Simulation summary

We ran r2SCAN on an O atom (bonded to 2 In and 1 Ga at 1.89 to 2.12 Å) in non-crystalline In–Ga–Zn oxide with [In]:[Ga]:[Zn] = 10:1:1 (quenched, defect-free, sample ID 7) (remark: such values missed their lab check; a learned potential made the glass) and found that its ¹⁷O C_Q is 4.08 MHz and its quadrupolar asymmetry is 0.32.